First-principles data

crystalline GaAs (F-43m) containing 6.25 Hf_Ga impurities per hundred Ga sites (1.4×10²¹ cm⁻³), periodically doped with neutral impurities, r2SCAN cell parameters from before doping, excluding SOC by r2SCAN (remark: not checked against measurements) -> mean position of the second-lowest minority-spin-channel Hf-d state in the conduction band with respect to the valence-band top 4.15 eV, bottom of the second-lowest minority-spin Hf d level in the conduction band above the valence band edge 3.51 eV, upper edge of the second-lowest spin-minority Hf d level lying in the CB, above E_VBM 4.55 eV, filling of the second minority-spin Hf d level counted up from the lowest, in the conduction band 0.0 %, Hf weight of the second-lowest minority-spin Hf d state in the conduction band 33 %